When Sn2SSeTe2 (P3m1) is calculated with rMS-RPBEl (remark: doubtful: it includes the strain energy of another functional's geometry), the heat of formation is -0.09 eV/atom.
When LiSbTe2 (P4mm, no. 99) is calculated with DFT-r2SCAN, the heat of formation is -0.50 eV/atom.
We ran DFT (LDA) on AlZnSn (P6_3mc, no. 186) and found that its heat of formation is 0.16 eV/atom.
When MgGa2SnN4 (I-42m, no. 121) is calculated with DFT (LDA), the heat of formation is -0.70 eV/atom.
When HfZr5N6 (P-6m2, no. 187) is calculated with PET-MAD-S 1.6 (machine-learned potential), the heat of formation is -1.97 eV/atom.
We ran rVV10 on ordered GeSe0.25S0.75 (Pm, no. 6) and found that its heat of formation is -0.39 eV/atom.
We ran N12 on ScInS2 (P63/mmc) and found that its heat of formation is -1.18 eV/atom.
When NbVPd2 (P4/mmm) is calculated with DFT-r2SCAN, the heat of formation is -0.24 eV/atom.
When Au2PSe4 (I-42m) is calculated with DFT-r2SCAN, the heat of formation is 0.02 eV/atom.
We ran DFT-PBEsol on LaAuGa3 (I4mm, no. 107) and found that its heat of formation is -0.70 eV/atom.
We ran SevenNet-0 (machine-learned potential) on Sc4HfTaCo6 (I4/mmm, no. 139) and found that its heat of formation is -0.40 eV/atom.
We ran DFT-r2SCAN on KAgAsCl6 (C2, no. 5) and found that its heat of formation is -0.99 eV/atom.